Computed values

crystal & space group & system & method & remark & ΔEf [eV] \\
\hline
In₂PAs & Cm, #8 & As_P[0] center (site 1 of 2), relative to the pure elements, supercell of 32 atoms & hybrid DFT (HSE06) & - & -0.04 \\
VWIr2 & P4/mmm & neutral Ir-on-V antisite, 32-atom cell, from the pure elements & DFT (PBEsol) & - & 0.32 \\
Zn₂Co₂Ir₂TiHf & P4̄m2, #115 & V_Co[0] center, relative to the pure elements, supercell of 32 atoms & r2SCAN+rVV10 & - & 1.13 \\
Al₂NbTi₅C₄ & P3m1, #156 & Al_Ti[0] center (site 3 of 5), relative to the pure elements, supercell of 48 atoms & DFT (r2SCAN) & - & 1.83 \\
AlGa₃Se₄ & P6₃mc, #186 & V_Se[0] center (site 4 of 4), relative to the pure elements, supercell of 48 atoms & HSE06+D3(BJ) & doubtful: it includes the strain energy of another functional's geometry & 3.47 \\
In5Al3P7Sb & Pm & neutral In-on-P antisite (site 7 of 7), 32-atom cell, from the pure elements & hybrid DFT (HSE06) & doubtful: it includes the strain energy of another functional's geometry & 2.82 \\
Al₂Ga₅P₇ & R3m, #160 & V_P[0] center (site 3 of 7), relative to the pure elements, supercell of 42 atoms & DFT (PBEsol) & - & 3.45 \\
InNi₂CoSb & P6̄m2, #187 & V_Sb[0] center, relative to the pure elements, supercell of 30 atoms & AM05 & doubtful: it includes the strain energy of another functional's geometry & 2.57 \\
TiTaCo2 & P4/mmm & neutral Co vacancy, 32-atom cell, from the pure elements & DFT (r2SCAN) & - & 1.45 \\
Nb4GeSe8 & P-1 & neutral Se vacancy (site 1 of 4), 26-atom cell, from the pure elements & SevenNet-l3i5 (machine-learned potential) & doubtful: it includes the strain energy of another functional's geometry & 2.99 \\
Zn8SeTe7 & Cm & neutral Zn vacancy (site 2 of 6), 32-atom cell, from the pure elements & DFT (PBEsol) & doubtful & 2.09 \\
MoRu4Al3 & P4/mmm & neutral Al-on-Ru antisite, 32-atom cell, from the pure elements & DFT (r2SCAN) & - & 0.89 \\
Ti₂Sr₂O₅ & P4/mmm, #123 & V_Ti[0] center, relative to the pure elements, supercell of 36 atoms & r2SCAN+rVV10 & - & 3.57 \\
AuPt₂Ba₆ & P3̄1m, #162 & V_Ba[0] center, relative to the pure elements, supercell of 27 atoms & DFT (PBEsol) & - & 2.14 \\
Ti6N & P-31m & neutral Ti vacancy, 28-atom cell, N-rich & DFT (PBEsol) & - & 2.44 \\
Pt₂Sn₂TiSe₁₀ & - & V_Se[0] center (next to 1 Pt and 2 Sn) in a sheet, relative to the pure elements, supercell of 30 atoms & DFT (PBEsol) & - & 1.55 \\
Mg2Sc6C & Fm-3m & neutral Sc vacancy, 36-atom cell, from the pure elements & DFT (PBEsol) & - & 2.43 \\
AlIn₂PSb₂ & P3m1, #156 & In_Al[0] center (next to 4 Sb), relative to the pure elements, supercell of 48 atoms & DFT (PBEsol) & - & 0.19 \\
In₃AgAs₂S₂ & P4̄m2, #115 & V_S[0] center, relative to the pure elements, supercell of 32 atoms & DFT (r2SCAN) & - & 2.38 \\
Bi₂NiAu & P3̄m1, #164 & V_Bi[0] center, relative to the pure elements, supercell of 36 atoms & DFT (r2SCAN) & doubtful & 1.39 \\
Sn₄S₃Se₂Te₃ & P3m1, #156 & S_Sn[0] center (site 1 of 4), relative to the pure elements, supercell of 36 atoms & rVV10 & - & 0.93 \\
Ba2YHfO6 & Fm-3m & neutral Y-on-Ba antisite, 40-atom cell, from the pure elements & vdW-DF2 & doubtful: it includes the strain energy of another functional's geometry & -1.14 \\
Ir₃Ru₃V₂ & Pm, #6 & v_Ir[0] center (site 1 of 3), relative to the pure elements, supercell of 32 atoms & DFT (PBEsol) & - & 3.23 \\
NiInGe & F4̄3m, #216 & V_In[0] center, relative to the pure elements, supercell of 24 atoms & BEEF-vdW & doubtful: it includes the strain energy of another functional's geometry & 1.05 \\
La₄CaSe₅ & I4/m, #87 & Caᵢ[0] center, relative to the pure elements, supercell of 30 atoms & hybrid DFT (HSE06) & doubtful: it includes the strain energy of another functional's geometry & 4.15 \\
A-site-ordered perovskite Cu₃Mn₄GdO₁₂ & - & Cu_Mn[0] center, relative to the pure elements, supercell of 40 atoms & DFT (r2SCAN) & doubtful & 4.04 \\
Al₃CoY₃Si₂ & P31m, #157 & Co_Al[0] center, relative to the pure elements, supercell of 27 atoms & MACE-MPA-0 (machine-learned potential) & - & 0.93 \\
PbBAsO5 & P31 & neutral B interstitial, 24-atom cell, from the pure elements & DFT (r2SCAN) & - & -1.16 \\
TiHf₃Se₆Te₂ & P2/m, #10 & V_Te[0] center, relative to the pure elements, supercell of 24 atoms & rVV10 & - & 2.76 \\
Cd₃MgSeTe₃ & Amm2, #38 & V_Te[0] center (next to 3 Cd and 1 Mg), relative to the pure elements, supercell of 32 atoms & PBEsol+D3(BJ) & doubtful: it includes the strain energy of another functional's geometry & 3.10 \\
SnSi₅ & P3m1, #156 & Si_Sn[0] center (site 1 of 2), in the tin-rich limit, using a cell of 36 atoms & DFT (PBEsol) & - & -0.79 \\
SnPdZr & P6₃/mmc, #194 & V_Sn[0] center, relative to the pure elements, supercell of 36 atoms & hybrid DFT (HSE06) & doubtful: it includes the strain energy of another functional's geometry & 2.18 \\